We ran DFT-r2SCAN on Sr2CaMg3Sn4 (P-4m2) and found that its states at the Fermi level is 0.29 per eV per atom.
When Pt$_{9}$GaAl$_{2}$ (P4/mmm) is calculated with DFT-r2SCAN, the energy of formation is -0.64 eV/atom.